We ran DFT (r2SCAN) on AlGa3Au4Y2 (P-4m2, No. 115) and found that its wavelength (dip in reflectance) is 390 nm and its reflectance (dip in reflectance) is 42 %. When Cu2LaGeP (P4/nmm, No. 129) is calculated with DFT (r2SCAN), the wavelength (dip in reflectance) is 660 nm and the reflectance (dip in reflectance) is 46 %. We ran DFT (r2SCAN) on Ga2Ru3Cr (P4/mmm, No. 123) and found that its wavelength (dip in reflectance) is 510 nm and its reflectance (dip in reflectance) is 52 %. We ran DFT (r2SCAN) on AlNi2Mg3 (Fd-3m, No. 227) and found that its wavelength (dip in reflectance) is 430 nm and its reflectance (dip in reflectance) is 56 %. We ran DFT (r2SCAN) on AlRhLu (Pnma, No. 62) and found that its wavelength (dip in reflectance) is 560 nm and its reflectance (dip in reflectance) is 50 %. We ran DFT (r2SCAN) on In3AuCa (P2_1/m, No. 11) and found that its wavelength (dip in reflectance) is 560 nm and its reflectance (dip in reflectance) is 64 %. When Pt3BaGeSi (Cmcm, No. 63) is calculated with DFT (r2SCAN), the wavelength (dip in reflectance) is 520 nm and the reflectance (dip in reflectance) is 38 %. We ran r2SCAN+rVV10 on BiAgCa2 (P4/mmm, No. 123) and found that its wavelength (dip in reflectance) is 570 nm and its reflectance (dip in reflectance) is 42 %. When Ca3Pd2P4 (C2/m) is calculated with DFT (r2SCAN), the wavelength (dip in reflectance) is 600 nm and the reflectance (dip in reflectance) is 34 %. When Co2Ta2Mg (P4/mbm, No. 127) is calculated with DFT (r2SCAN), the wavelength (dip in reflectance) is 520 nm and the reflectance (dip in reflectance) is 52 %. We ran r2SCAN+rVV10 on La5Y3Se8 (R-3m) and found that its wavelength (dip in reflectance) is 400 nm and its reflectance (dip in reflectance) is 7 %. We ran r2SCAN+rVV10 on Y2TeS (R3m) and found that its wavelength (dip in reflectance) is 440 nm and its reflectance (dip in reflectance) is 21 %. When IrSrAs (P2_13, No. 198) is calculated with DFT (r2SCAN), the wavelength (dip in reflectance) is 670 nm and the reflectance (dip in reflectance) is 40 %. When Zr2Ag (I4/mmm) is calculated with DFT (r2SCAN), the wavelength (dip in reflectance) is 560 nm and the reflectance (dip in reflectance) is 56 %. When CuFe5 (Cmmm, No. 65) is calculated with DFT (r2SCAN), the wavelength (dip in reflectance) is 410 nm and the reflectance (dip in reflectance) is 49 %. When Ni4LaSr (F-43m, No. 216) is calculated with DFT (r2SCAN), the wavelength (dip in reflectance) is 510 nm and the reflectance (dip in reflectance) is 48 %. When IrNiTa (C2/m, No. 12) is calculated with DFT (r2SCAN), the wavelength (dip in reflectance) is 480 nm and the reflectance (dip in reflectance) is 51 %. When SrCuGa3 (I4mm) is calculated with DFT (r2SCAN), the wavelength (dip in reflectance) is 400 nm and the reflectance (dip in reflectance) is 50 %. We ran DFT (r2SCAN) on Sr2Pt4P3 (I-4m2) and found that its wavelength (dip in reflectance) is 480 nm and its reflectance (dip in reflectance) is 35 %. When RuNiHf2 (P4/mmm, No. 123) is calculated with DFT (r2SCAN), the wavelength (dip in reflectance) is 420 nm and the reflectance (dip in reflectance) is 41 %. We ran DFT (r2SCAN) on PtNdSb (P6_3mc, No. 186) and found that its wavelength (dip in reflectance) is 410 nm and its reflectance (dip in reflectance) is 37 %. We ran DFT (r2SCAN) on In6PtCa (P4/mmm, No. 123) and found that its wavelength (dip in reflectance) is 740 nm and its reflectance (dip in reflectance) is 57 %. We ran DFT (r2SCAN) on ZnNiCoGe (F-43m, No. 216) and found that its wavelength (dip in reflectance) is 720 nm and its reflectance (dip in reflectance) is 44 %. When CoFeZrSc (P4mm, No. 99) is calculated with DFT (r2SCAN), the wavelength (dip in reflectance) is 520 nm and the reflectance (dip in reflectance) is 47 %. We ran DFT (r2SCAN) on Rh3ErSi2 (P6/mmm, No. 191) and found that its wavelength (dip in reflectance) is 420 nm and its reflectance (dip in reflectance) is 36 %. We ran DFT (r2SCAN) on Sc6Se5S (C2/m, No. 12) and found that its wavelength (dip in reflectance) is 430 nm and its reflectance (dip in reflectance) is 9 %. When AgAu4Zn10 (R-3m) is calculated with DFT (r2SCAN), the wavelength (dip in reflectance) is 420 nm and the reflectance (dip in reflectance) is 59 %. When PtYCa2Ba (P4/mmm, No. 123) is calculated with DFT (r2SCAN), the wavelength (dip in reflectance) is 480 nm and the reflectance (dip in reflectance) is 44 %. When Sn3Pd2IrSc3 (P-62m, No. 189) is calculated with DFT (r2SCAN), the wavelength (dip in reflectance) is 430 nm and the reflectance (dip in reflectance) is 42 %. We ran DFT (r2SCAN) on Pd4Ga3Al (R3) and found that its wavelength (dip in reflectance) is 720 nm and its reflectance (dip in reflectance) is 52 %. When Rh3Zr2Si4 (Cmce, No. 64) is calculated with DFT (r2SCAN), the wavelength (dip in reflectance) is 410 nm and the reflectance (dip in reflectance) is 40 %. We ran DFT (r2SCAN) on Sn2AsS (R-3m, No. 166) and found that its wavelength (dip in reflectance) is 420 nm and its reflectance (dip in reflectance) is 63 %.